First-principles data

With CAM-B3LYP, we obtain for a Cs-for-Rb substitution in rhombohedral RbTlBr$_{3}$ (#148) (1 out of 6) (remark: doubtful) a theoretical maximum gap around the Fermi energy of 4.428 eV.

With WC, we obtain for a Mg-for-Sb substitution (6-fold site) in rhombohedral Sb$_{4}$Te$_{3}$ (#166) (1 out of 16) a substitutional energy of -1.48 eV.

With SCAN+rVV10, we obtain for the (010) face of monoclinic CdHgZnSe$_{3}$ (#8) (film thickness 10.5 Å) a theoretical band gap of 1.22 eV.

Calculations on monoclinic TiV$_{5}$ (#12) with MEAM (force field) yield a lowest ω$_{opt}$(Γ) (< 0 if imaginary) of 174.7 cm^-1.

With DFT (r2SCAN), we obtain for a neutral native Pt interstitial in tetragonal Y$_{3}$Pt$_{12}$Ga (#123) (supercell of 32 atoms) a largest displacement magnitude among host-lattice atoms of 1.125 Å.

Calculations on a Se-for-P substitution in monoclinic CsNaCuP (#11) (1 out of 8) with MACE-MPA-0 (machine-learned potential) yield a substitutional energy of -0.83 eV.

Calculations on Pd3Tl2Se2 (R-3m) with DFT (r2SCAN) yield a formation energy from the elements of -0.40 eV atom⁻¹.

With DFT-LDA, we obtain for the (100) surface of GeO2 (Pnma) (9.7 Å film) (remark: doubtful: it includes the strain energy of another functional's geometry) a surface energy σ of 1.10 J m-2.

With hybrid DFT (HSE06), we obtain for the (10$\bar{1}$0) face of trigonal Zr$_{3}$RuZn$_{2}$ (#164) (film thickness 15.9 Å) (remark: doubtful) a vacuum work function of 3.90 eV.

Calculations on the (11$\bar{2}$0) face of hexagonal Ti$_{2}$CSb (#194) (film thickness 8.0 Å) with DFT (PBEsol) yield a surface energy σ of 1.92 J m-2.

With HISS, we obtain for the (010) face of monoclinic AuGaS$_{2}$ (#9) (film thickness 4.2 Å) a valence band maximum below the vacuum level of 6.52 eV.

Calculations on neutral H in an interstitial position in rhombohedral CdZn$_{5}$S$_{6}$ (#146) (24-atom host supercell, chemical potentials taken from the elemental phases) with DFT (PBEsol) yield a defect formation energy of 2.08 eV.

Calculations on Zn substituting for Al (5-fold site) in La2Ag2Al3 (C2/m) (1 in 12) with DFT (PBEsol) yield a substitutional energy of 0.21 eV.

Calculations on neutral Li in an interstitial position in β-indium(II) selenide (supercell of 32 atoms, under selenium-rich conditions) with PBEsol+D3(BJ) (remark: doubtful: it includes the strain energy of another functional's geometry) yield a defect formation energy of -0.97 eV.

With HISS, we obtain for a sheet of orthorhombic InSbTe$_{3}$ (#62) (1L) a valence band maximum below the vacuum level of 5.42 eV.

Calculations on a Be-for-In substitution in tetragonal silver indium ditelluride (AgInTe$_{2}$) (#122) (1 out of 8) with r2SCAN+rVV10 (remark: doubtful) yield a substitutional energy of 0.70 eV.